Simulation summary

1. Rb2OsCl4Br2 (space group I4/mmm), (101) surface, 11.6 Å film: SevenNet-l3i5 (machine-learned potential) surface energy 0.04 J/m²
2. AuPt (space group Pmmn, No. 59): PBEsol elastic Debye temperature 194.3 K
3. ordered In0.5Ga1.5Al2N3P (space group Cm, No. 8): PET-OMAD-S (machine-learned potential) formation energy -0.61 eV per atom
4. CaIrGa4 (space group Pmma), (001) surface, 20.7 Å film: HSE06 work function 3.32 eV
5. Co4Ni5 (space group I4/mmm, No. 139), (100) surface, 7.4 Å thin film: r2SCAN magnetic moment 1.27 μB per atom
6. Ru6TaTi4W (space group Imm2, No. 44): PBEsol formation energy -0.50 eV per atom
7. MgAg6Bi (space group P-6m2): HSEsol density of states within about 0.4 eV of the Fermi level 0.299 states/eV per atom
8. Ca2Pt7GaP3 (space group F222), Se substituting for P (4-fold site), 1 in 12: MACE-MPA-0 (machine-learned potential) substitution energy 0.71 eV
9. AlGaN3Sc (space group P6_3mc, No. 186), C(N) (next to 3 Al and 1 Sc), sublattice concentration 1/18: CAM-B3LYP (remark: doubtful) calculated widest gap near the Fermi level 5.200 eV
10. Cu2RhZn5 (space group C2/m, No. 12), neutral Zn(Rh), 32 atoms/cell: HSE06 density of states within about 0.4 eV of the Fermi level 0.234 states/eV per atom
11. WC-type HfS: LAK calculated band gap 0.00 eV
12. GeIrPd (space group P4/nmm, No. 129), (100) surface, 7.7 Å thin film: r2SCAN density of states within about 0.2 eV of the Fermi level 0.548 states/eV per atom
13. CN2NbZr2 (space group I4/mmm, No. 139), (001) surface, 13.7 Å thin film: TM (remark: doubtful: it includes the strain energy of another functional's geometry) surface energy 1.33 J/m²
14. I2PdTe, S(I) (2-fold site) in a sheet, with 6.25% sulfur: r2SCAN (remark: doubtful) work function 6.06 eV
15. C15 Co2Yb, Mn(Co), sublattice concentration 1/16: r2SCAN (remark: 4f moments left out) density of states within about 0.4 eV of the Fermi level 0.750 states/eV per atom, spin polarisation near the Fermi level -66.01 %, net spin moment of the cell 23.57 μB, largest spin moment on one atom 3.394 μB
16. cubic GaSe8V4, (001) surface, 5.0 Å thin film: HISS (remark: doubtful) magnetic moment 0.54 μB per atom
17. PtPd4Cu3 (space group Pmma), neutral Cu vacancy (site 1 of 3), 32-atom cell, from the pure elements: PET-MAD-S 1.6 (machine-learned potential) formation energy 1.48 eV
18. CoNi2Cu (space group R-3m), (11-20) surface, 4.9 Å film: BEEF-vdW work function 4.63 eV
19. ordered Cd0.6Hg0.4Te (space group Imm2, No. 44), (100) surface, 4.6 Å thin film: r2SCAN electron affinity 3.45 eV
20. FePdRh (space group P4/nmm, No. 129): BLYP density of states within about 0.2 eV of the Fermi level 1.046 states/eV per atom, spin polarisation near the Fermi level -1.58 %, largest spin moment on one atom 2.856 μB
21. SrCa2Ga2 (space group I4/mmm), (100) surface, 7.3 Å film: r2SCAN+SOC density of states within about 0.2 eV of the Fermi level 0.775 states/eV per atom
22. B2 AlIr (space group Pm-3m, No. 221), W(Ir), sublattice concentration 1/16: MS-B86bl (remark: doubtful: it includes the strain energy of another functional's geometry) substitution energy 2.60 eV
23. ordered La4SbTe2Se0.5S0.5 (space group C2/m, No. 12): PET-MAD-S 1.6 (machine-learned potential) bulk modulus 58 GPa
24. GaInO3 II, Re(Ga), sublattice concentration 1/6: HSE06 (remark: doubtful: the moment doesn't fit the electron count, so bands are partly filled on this k-mesh) calculated widest gap near the Fermi level 1.636 eV, calculated gap between filled and empty levels 0.000 eV, net spin moment of the cell 3 μB, largest spin moment on one atom 2.614 μB; vs experiment: undoped GaInO3 (β-Ga2O3 type, C2/m): band gap = 3.3 eV (approximate)
25. Hf3Se8Ta (space group P-3m1, No. 164), neutral O(i), 36 atoms/cell: r2SCAN+D3(BJ) largest shift of a host atom 2.455 Å
26. calcite-type BFeO3, neutral V(O), 40 atoms/cell: PBEsol mean outward shift of the defect site's first shell of neighbours 0.839 Å, largest shift of a host atom 1.077 Å
27. Pd4Ti3 (space group R-3, No. 148), neutral V(Pd) (8-fold site), supercell size: 28 atoms, chemical potential limit: Ti-rich: PBEsol formation energy 0.57 eV
28. B2CoO6Sn (space group R-3, No. 148): r2SCAN largest spin moment on one atom 2.683 μB
29. Pd2Sn (space group P-62m, No. 189), (10-10) surface, 19.2 Å thin film: HSE06 (remark: doubtful: it includes the strain energy of another functional's geometry) surface energy 1.32 J/m²
30. CrHf2N4Ti (space group I-4m2, No. 119), (100) surface, 8.8 Å thin film: r2SCAN mean distance to the nearest neighbour 2.102 Å, distance between the film's outermost nuclei 6.782 Å, shortest distance between two atoms 1.991 Å
31. CaFeSn3 (space group I4mm, No. 107), (100) surface, 7.1 Å thin film: HSE06 (remark: doubtful: it includes the strain energy of another functional's geometry) surface energy 0.43 J/m²
32. AlTa2W (space group P4/mmm, No. 123): r2SCAN density of states within about 0.4 eV of the Fermi level 0.519 states/eV per atom